| Crystal | Space group | Functional | Result |
|---|---|---|---|
| rhombohedral LiBi2PdO6 | R3 | r2SCAN | E above hull 59 meV atom⁻¹; E_coh 3.85 eV/atom; density ρ 8.31 g cm⁻³; ΔE_f with SOC -1.025 eV/atom |
| calcium ferrite-type SrSc2O4 | - | HSE06 | calculated electronic band gap 5.2 eV |